Calculated properties

Calculations on Sn substituting for In in InGaSb2 [P3m1] (1 in 9) with DFT-PBE yield a lattice constant a of 4.555 Å, a lattice constant c of 7.457 Å, a mean distance from the doped site to its 4 nearest neighbours of 2.880 Å and a change in volume per atom of 0.628 %.
With DFT-r2SCAN, we obtain for the B1 lithium hydride(110) surface (thickness t = 14.2 Å) an electron affinity of 0.98 eV.